{"compound": "bare monoclinic ZrO2(-111) substrate", "system": "ordered monolayer of the carboxylic acid C13H26O2 (R-COOH → RCOO* + H*, R = dodecyl, H* on a surface anion), coverage 2.25 molecules nm⁻², 1 per surface cell", "method": "r²SCAN+rVV10 on rev-vdW-DF2 geometries", "remark": "not checked against measurements", "reaction energy per molecule (from the uncoated surface and the gas, negative if favourable) [eV]": -3.52}
{"compound": "bare Cu2O(111)", "system": "ordered monolayer of the carboxylic acid C12H22O2 (R-COOH → RCOO* + H*, R = undec-10-enyl, H* on a surface anion), 3.23 molecules per nm², 1 per cell", "method": "BEEF-vdW on rev-vdW-DF2 geometries", "remark": "not checked against measurements; a non-stoichiometric surface may be more stable; protons moved, so the layer isn't quite the equation's product; includes a rearrangement of the surface", "reaction energy per molecule (from the uncoated surface and the gas, negative if favourable) [eV]": -1.98}
{"compound": "silanol-terminated (101) alpha-cristobalite SiO2 with 4.9 Q³ Si-OH sites per nm²", "system": "ordered monolayer of the aminosilane C22H49NSi (O-H* + R-SiMe2(NMe2) → O-SiMe2R* + HNMe2, R = octadecyl), coverage 2.45 molecules nm⁻², 2 per surface cell", "method": "rev-vdW-DF2", "remark": "not checked against measurements", "reaction energy per molecule (from the uncoated surface and the gas, negative if favourable) [eV]": -2.05, "reaction energy per area (from the uncoated surface and the gas, negative if favourable) [eV/nm²]": -5.0}
{"compound": "hydroxyl-covered (0001) plane of α-phase Al2O3 with 15.3 × 10¹⁴ bridging OH groups per cm²", "system": "ordered monolayer of the aminosilane C12H29NSi (O-H* + R-SiMe2(NMe2) → O-SiMe2R* + HNMe2, R = octyl), coverage 2.56 molecules nm⁻², 2 per surface cell", "method": "BEEF-vdW on rev-vdW-DF2 geometries", "remark": "not checked against measurements", "reaction energy per molecule (from the uncoated surface and the gas, negative if favourable) [eV]": -0.42}
{"compound": "pristine anatase TiO2(101)", "system": "ordered monolayer of the thiol C2H6S (R-SH → RS* + H*, R = ethyl, H* on a surface anion), coverage 2.58 molecules nm⁻², 1 per surface cell", "method": "BEEF-vdW on rev-vdW-DF2 geometries", "remark": "not checked against measurements; protons moved, so the layer isn't quite the equation's product", "reaction energy per molecule (from the uncoated surface and the gas, negative if favourable) [eV]": -0.68}
{"compound": "bare Mo(110)", "system": "ordered monolayer of the carboxylic acid C3H6O2 (R-COOH → RCOO* + ½ H2, R = ethyl), 4.77 molecules per nm², 1 per cell", "method": "optB88-vdW on rev-vdW-DF2 geometries", "remark": "not checked against measurements; a carboxylate has bent over, and binds through its carbon too", "reaction energy per molecule (from the uncoated surface and the gas, negative if favourable) [eV]": -2.48}
{"compound": "bare monoclinic HfO2(-111) substrate", "system": "ordered monolayer of the carboxylic acid C5H10O2 (R-COOH → RCOO* + H*, R = butyl, H* on a surface anion), coverage 2.29 molecules nm⁻², 1 per surface cell", "method": "BEEF-vdW on rev-vdW-DF2 geometries", "remark": "not checked against measurements", "reaction energy per molecule (from the uncoated surface and the gas, negative if favourable) [eV]": -2.43}
{"compound": "bare Au(111) surface", "system": "ordered monolayer of the thiol C18H38S (R-SH → RS* + ½ H2, R = octadecyl), coverage 5.49 molecules nm⁻², 2 per surface cell", "method": "BEEF-vdW on rev-vdW-DF2 geometries", "remark": "not checked against measurements; without the metal adatoms that real thiolates bind; without the herringbone reconstruction", "reaction energy per molecule (from the uncoated surface and the gas, negative if favourable) [eV]": -0.98}